Calculated properties

At the r2SCAN with HSE06 band edges level, a film of V3Pt on ZnTe (001) (remark: this method failed its lab check) shows an Ec − EF at the interface of 1.53 eV and an EF − Ev at the interface of 0.43 eV.

According to r2SCAN+rVV10, SmRh (110) deposited on Bi12GeO20 (110) (remark: this method failed a lab check: work of separation) has a work of separation (WoS) of 2.12 J/m2.

At the r2SCAN+rVV10 with HSE06 band edges level, YF3 (101) on top of BaTe3 (100) shows a valence band offset Ev(YF3) − Ev(BaTe3) of -6.45 eV and a conduction band offset Ec(YF3) − Ec(BaTe3) of 2.48 eV.

At the r2SCAN+rVV10 level, Rb2HgO2 (001) deposited on cubic CdS (100) shows a work of separation (WoS) of 0.65 J/m2, a minimum distance across the interface d_min of 2.24 angstrom and an interface dipole barrier of -2.70 eV.